We ran r²SCAN on YMn2GeC (space group Cmcm) and found that its energy of formation is -0.45 eV/atom.
We ran r²SCAN+U on Ca2FeAl2Si4BO16 (space group P-1, triclinic) and found that its nearest neighbours (B–O) is 1.41 Å, its nearest neighbours (Si–O) is 1.59 Å, its nearest neighbours (Al–O) is 1.79 Å, its nearest neighbours (Fe–O) is 1.90 Å and its nearest neighbours (Ca–O) is 2.20 Å.
When Cu2HfSeS2 (space group C2/m, monoclinic) is calculated with HSE, the calculated band gap is 1.49 eV.
When Sr2NiFeO6 (space group Fm-3m, cubic) is calculated with r²SCAN+U, the volume is 11.2 Å³/atom.